Computed values

elementary step Ir(CH2CHCH2)* + O* → Ir(CH2CHCH)* + OH* on Ir(111) by optB88-vdW//rev-vdW-DF2 (remark: this method puts whole depositions too far uphill) -> energy change of the surface reaction, each species adsorbed on its own 0.58 eV
TiN(100) (clean surface), reaction [C6H6N]* + WF6 → F* + [C6H6N]WF5 at a full inhibitor layer of aniline (bound by aniline → C6H6N* + ½ H2; 4.5 per nm²), slab cell with a surface area of 1.78 nm² by rev-vdW-DF2//r2SCAN+rVV10 (remark: not checked against measurements; in the adsorbed product the ligand only bridges to the surface; other bonds change too) -> reaction energy from the separated reactants to the adsorbed products -0.27 eV
amorphous SiO2 with 4.1 OH/nm², reaction O-H* + HfI4 → O-HfI3* + HI at a full inhibitor layer of butylphosphonic acid (bound by BuPO3H2 + OH* → PC4H10O3* + H2O; 3.4 per nm²), less one molecule per cell,, slab cell with a surface area of 1.45 nm² by rev-vdW-DF2//r2SCAN+rVV10 (remark: not checked against measurements; one patch of a glass that a learned potential made; the separated products may be too high; the slab has a lower form) -> reaction energy including product desorption, relative to the separated reactants -0.48 eV
reaction Rh(CH2CHCH2)* + H* → Rh* + CH3CHCH2* on Rh(211) by optB88-vdW//rev-vdW-DF2 (remark: this method puts whole depositions too far uphill) -> energy change of the surface reaction, each species adsorbed on its own 0.26 eV
reaction Ti(CH3NCH2)(N(CH3)2)2(Cp)* → Ti(N(CH3)2)2(Cp)* + CH3NCH2* on Si-terminated C49-TiSi2(021) (axes a < c < b) by r2SCAN+rVV10//rev-vdW-DF2 (remark: this method puts whole depositions too far uphill) -> energy change of the surface reaction, each species adsorbed on its own -1.00 eV
the reaction Ru(EtCp)2* + O* → Ru(cyclo[C(CH2CH2)CHCHCHCH])(EtCp)* + OH* on Ru(10-11) by r2SCAN+rVV10//rev-vdW-DF2 (remark: this method puts whole depositions too far uphill) -> energy change of the surface reaction, each species adsorbed on its own -2.14 eV
Cu(acac)2* + O* → Cu(CH3C(O)CHC(CH2)O)(acac)* + OH* on Cu(111), acac: acetylacetonate by rev-vdW-DF2 (remark: this method puts whole depositions too far uphill) -> energy change of the surface reaction, each species adsorbed on its own -0.40 eV
bare Mo(110) surface, reaction NMe2* → NMe* + CH3* (ligand's decomposition on a metal; following HNMe2 → NMe2* + H), lateral cell area of 1.12 nm² by r2SCAN+rVV10 (remark: not checked against measurements) -> ΔE_rxn -1.50 eV, reaction energy to the product, at the best site found -1.65 eV
fragmentation of adsorbed Ni(CH2CHCH2)(CH2CCH2) into Ni(CH2CHCH2) and CH2CCH2 adspecies on Si-terminated NiSi2(111) by optB88-vdW//rev-vdW-DF2 (remark: this method puts whole depositions too far uphill) -> energy change of the surface reaction, each species adsorbed on its own -0.49 eV
otherwise hydrogen-terminated 4H-SiC(000-1) surface with steps one bilayer high, reaction F* + H* → HF(g) (recombinative desorption) at an atom of a step's edge and a top atom bonded to it (Si-F and C-H), lateral cell area of 2.62 nm² by r2SCAN+rVV10 (remark: not checked against measurements) -> reaction energy including product desorption 4.45 eV, pre-desorption reaction energy (to adsorbed products) 4.12 eV, desorption energy of the volatile product 0.34 eV
decomposition of adsorbed CH2C to adsorbed CH2 and adsorbed atomic carbon on Si-terminated NbSi2(10-12) by RPBE//rev-vdW-DF2 (remark: not checked against measurements) -> energy change of the surface reaction, each species adsorbed on its own 0.47 eV
hydroxylated m-ZrO2(-111) with 4.5 bridging OH groups per nm², reaction O-H* + O-Zr(C5H5)(NMe2)2* → (O)2Zr(C5H5)(NMe2)* + HNMe2 (later ligand exchange; following O-H* + ZrCp(NMe2)3 → O-Zr(C5H5)(NMe2)2* + HNMe2; the grafted Zr is bonded to two O of the surface), lateral cell area of 1.33 nm² by rev-vdW-DF2//r2SCAN+rVV10 (remark: not checked against measurements; may be largely strain) -> reaction energy including product desorption 0.43 eV, pre-desorption reaction energy (to adsorbed products) 0.03 eV, desorption energy of the volatile product 0.40 eV
the reaction Ni(CH2CHCH)* → Ni* + CH2CHCH* on Al/Ni-terminated NiAl(110) precovered with 6.4 Al(CH3) per nm², 0.94 nm² cell by optB88-vdW//rev-vdW-DF2 (remark: this method puts whole depositions too far uphill; the layer rearranges into a higher form than its reference, and a lower one may exist; an adsorbed state may be short-lived) -> energy change of the surface reaction, each species adsorbed on its own -0.24 eV
amorphous Al2O3 with 7.2 OH/nm², reaction C4H7O2* + H* → C3H8 + CO2* at a full inhibitor layer of butanoic acid (bound by nPrCOOH + OH* → C4H7O2* + H2O; 4.5 per nm²), slab cell with a surface area of 1.11 nm² by ωB97M-V//r2SCAN+rVV10 (remark: r2SCAN+rVV10 missed its lab check on layers' densities and losses; a product that is written as adsorbed lies loose; one patch of a glass that a learned potential made; other bonds change too; the slab has a lower form) -> reaction energy with products adsorbed 0.65 eV, reaction energy including product desorption 0.95 eV, ΔE_des (gaseous product) 0.30 eV
elementary step TiHI3* + * → TiI3* + H* on Al3Ti(110) with Al termination by r2SCAN+rVV10//rev-vdW-DF2 (remark: this method puts whole depositions too far uphill) -> energy change of the surface reaction, each species adsorbed on its own 0.19 eV
bare W(110), reaction HfCp(NMe2)3 → C11H22HfN3* + H* (by C-H scission; HfCp(NMe2)3 = (cyclopentadienyl)tris(dimethylamido)hafnium) at a full inhibitor layer of trimethoxy(phenyl)silane (bound by SiPh(OMe)3 → SiC9H13O3* + ½ H2; 1.3 per nm²), 1.48 nm² cell by optB88-vdW//r2SCAN+rVV10 (remark: not checked against measurements; other bonds change too) -> reaction energy from the separated reactants to the adsorbed products -1.57 eV
surface reaction Ta(HI)NI2* → TaNI2* + HI* on the N termination of ε-phase TaN(10-11) by optB88-vdW//rev-vdW-DF2 (remark: this method puts whole depositions too far uphill) -> energy change of the surface reaction, each species adsorbed on its own -0.63 eV
elementary step CH3NC(CH3)NC* + O* → CH2NC(CH3)NC* + OH* on Ni(111) by RPBE//rev-vdW-DF2 (remark: not checked against measurements) -> energy change of the surface reaction, each species adsorbed on its own 0.51 eV
(2×1)-reconstructed Si0.5Ge0.5(100) with each dimer atom capped by one H, reaction Ge-H* + Hf(NMe2)4 → Ge-Hf(NMe2)3* + HNMe2 (Hf(NMe2)4 = tetrakis(dimethylamido)hafnium), slab cell with a surface area of 1.22 nm² by ωB97M-V//r2SCAN+rVV10 (remark: not checked against measurements; one random arrangement of the alloy) -> reaction energy from the separated reactants to the adsorbed products -1.16 eV, reaction energy including product desorption, relative to the separated reactants -0.43 eV, energy of the separated products relative to the separated reactants, with surface annealing -0.55 eV, ΔE_des (gaseous product) 0.73 eV
Zr2Al2O7 (amorphous), reaction Al-O + H2O → Al-OH + H-O of one molecule with one Al-O bond, attack at Al with 5 O nearest neighbors, breaking a typical 1.81 Å bond to O, which has 1 Al and 2 Zr neighbors and bond angles of 112° and 133° with that bond by PBE0-D3(BJ) on r2SCAN+rVV10 geometries (remark: the same calculation in r2SCAN+rVV10 missed its lab check on reaction energies; a learned potential made the glass; other bonds change too; the search is unsure in glasses with a metal; the attacked bond doesn't fully break) -> product-state energy with the free molecule plus empty glass as the zero of energy (negative = more stable) 0.69 eV
amorphous HfO2 with 6.7 OH/nm², reaction HfCp(OMe)3 → Hf(C5H5)(OMe)2* + OMe* (HfCp(OMe)3 = (cyclopentadienyl)trimethoxohafnium), slab cell with a surface area of 1.19 nm² by rev-vdW-DF2//r2SCAN+rVV10 (remark: not checked against measurements; one patch of a glass that a learned potential made) -> reaction energy from the separated reactants to the adsorbed products -1.88 eV
SiBr3CH3(a) → SiBr3(a) + CH3(a) at the Si-terminated MoSi2(112) surface, tetragonal polymorph by optB88-vdW//rev-vdW-DF2 (remark: not checked against measurements) -> energy change of the surface reaction, each species adsorbed on its own -1.18 eV
reaction H2* → 2 H* on Ru/Si-terminated CsCl-type RuSi(110) by RPBE//rev-vdW-DF2 (remark: not checked against measurements) -> energy change of the surface reaction, each species adsorbed on its own -0.05 eV
the reaction Mo(NH2)I* → Mo(NH2)* + I* on Mo/N-terminated β-Mo2N(001) by RPBE//rev-vdW-DF2 (remark: this method puts whole depositions too far uphill; the program warned about an electronic state) -> energy change of the surface reaction, each species adsorbed on its own 0.41 eV
Si(110), with one H on each top Si atom, reaction PH2(tBu) → PH(tBu)* + H* (opening one of the surface's Si-Si bonds; PH2(tBu) = (tert-butyl)phosphine), 1.25 nm² cell by r2SCAN+rVV10 (remark: not checked against measurements) -> reaction energy from the separated reactants to the adsorbed products 0.14 eV